Calculated properties

Task: estimate the DFT (LDA) result for PbZr3O4F6 (Fm-3m) (at p = 16 GPa).
Answer: calculated band gap 2.44 eV

Q: What does DFT (LDA) give for AlB2N2As (Cm) (using the AlB2N2P cell parameters)?
A: The calculated band gap is 1.09 eV.